Crystal  Symmetry  Case  Theory  Remark  Result
4H-SiC  -  Si-site Be next to Si-site vanadium, 4H polytype, charge -2, spin 1/2, on the hexagonal site of Si and the quasi-cubic site of Si, about Cs symmetry, nucleus: V with 4 C at 1.85 to 2.09 Å, part of the defect and with the most spin  HSE06  not checked against measurements  C_Q(⁵¹V) -5.36 MHz; nuclear quadrupole coupling asymmetry η 0.52
diamond cubic Si  Fd-3m  Au on Si's site next to interstitial vanadium (V, which isn't a vacancy), charge +1, spin 1/2, about C2v symmetry, nucleus: V with 9 Si at 2.43 to 2.77 Å and 1 Au at 2.75 Å, part of the defect and with the most spin  PBEsol on HSE06 geometries  not checked against measurements; the ground state is unsure; may be spin-contaminated  C_Q(⁵¹V) 3.30 MHz